According to DFT (r2SCAN), SrNiCuSi (P-6m2) has a CIELAB lightness L* of 75, a redness (a*) of 5, a b* (CIELAB color) of 0.00 and a CIELAB chroma C* of 5. At the DFT (r2SCAN) level, RhSi4P4 (P1) shows a CIELAB lightness L* of 63, a redness (a*) of -3, a b* (CIELAB color) of -13 and a CIELAB chroma C* of 13. At the DFT (r2SCAN) level, ordered SrGa0.25Al0.75 (Pmm2, #25) shows a CIELAB lightness L* of 73, a redness (a*) of 0.00, a b* (CIELAB color) of 2 and a CIELAB chroma C* of 2. According to DFT (r2SCAN), La3Cu4Sb4O2 (I4/mmm, #139) has a CIELAB lightness L* of 75, a redness (a*) of 1, a b* (CIELAB color) of 3 and a CIELAB chroma C* of 3. According to DFT (r2SCAN), BaSr2LaRh (P4/mmm) has a CIELAB lightness L* of 76, a redness (a*) of 0.00, a b* (CIELAB color) of -5 and a CIELAB chroma C* of 5. According to DFT (r2SCAN), Ag4AuZn2 (Pbam, #55) has a CIELAB lightness L* of 91, a redness (a*) of 1, a b* (CIELAB color) of 6 and a CIELAB chroma C* of 6. At the DFT (r2SCAN) level, Hf8C2N3 (C2/m, #12) shows a CIELAB lightness L* of 73, a redness (a*) of 1, a b* (CIELAB color) of 7 and a CIELAB chroma C* of 7. At the r2SCAN+rVV10 level, NbIr2Te6 (C2/m, #12) shows a CIELAB lightness L* of 72, a redness (a*) of 1, a b* (CIELAB color) of -1 and a CIELAB chroma C* of 2. According to r2SCAN+rVV10, La8SiTe4S3 (R-3m, #166) has a CIELAB lightness L* of 54, a redness (a*) of 1, a b* (CIELAB color) of -7 and a CIELAB chroma C* of 7. At the DFT (r2SCAN) level, Sc2AuZn (Pmmn) shows a CIELAB lightness L* of 71, a redness (a*) of 3, a b* (CIELAB color) of 0.00 and a CIELAB chroma C* of 3. At the DFT (r2SCAN) level, Pd8AgAs2 (C2/m, #12) shows a CIELAB lightness L* of 79, a redness (a*) of -1, a b* (CIELAB color) of 2 and a CIELAB chroma C* of 2. At the DFT (r2SCAN) level, CaMg9Zn3 (C2/m) shows a CIELAB lightness L* of 92, a redness (a*) of 0.00, a b* (CIELAB color) of 0.00 and a CIELAB chroma C* of 0.00.